Sc$_5$InN$_6$ (scandium indium nitride) (No. 10) by PBEsol → electron band mass 0.25 m_e
hafnium(IV) chloride (No. 13) by LDA → electron band mass 2.05 m_e
SnSi$_4$C$_5$ (No. 119) by GFN1-xTB (tight binding) → electron band mass 0.44 m_e
tetragonal zirconium oxide sulfide, -3.6% biaxial strain in the (110) plane, other dimensions held by PBEsol (remark: doubtful: the gap is so narrow that the bands may be inverted) → electron band mass 0.36 m_e
HfZr$_3$O$_8$ (hafnium zirconium oxide) (No. 115), +2.4% uniaxial strain along [110], other dimensions held by PBE → electron band mass 0.86 m_e
K$_4$SbVO$_6$ (No. 143) by r²SCAN → electron band mass 1.66 m_e
BaPbTi2O6 (Amm2), -1.5% biaxial strain in the (001) plane by PBE → electron band mass 0.83 m_e
SnSi$_5$C$_6$ (No. 156) by PBEsol → electron band mass 0.44 m_e
YScAl$_2$N$_4$ (yttrium scandium aluminum nitride) (No. 25) by LAK → electron band mass 0.40 m_e
ilmenite cadmium metastannate, -1% biaxial strain in the (0001) plane by PBEsol+D3 → electron band mass 0.16 m_e
Li2CdSnS4 (Pmn21), +3.6% biaxial strain in the (001) plane, other dimensions held by rev-vdW-DF2 → electron band mass 0.25 m_e
Ge$_3$Si$_{13}$ (No. 8), -1.6% biaxial strain in the (001) plane by PBE → electron band mass 0.29 m_e
GaCuPCl (No. 24) by GLLB-SC (remark: doubtful) → electron band mass 0.23 m_e
B$_4$N$_3$P (No. 8), -0.75% biaxial strain in the (001) plane by PBE → electron band mass 0.43 m_e
tungstic oxide (No. 63), -1% uniaxial strain along [100] by r²SCAN → electron band mass 0.37 m_e; vs experiment: unstrained WO3 (P21/c): electron mass = 0.9 m_e (298 K, approximate value)
MoSeTe (P-3m1), +2.4% biaxial strain in the (0001) plane by rev-vdW-DF2 (remark: doubtful) → electron band mass 0.83 m_e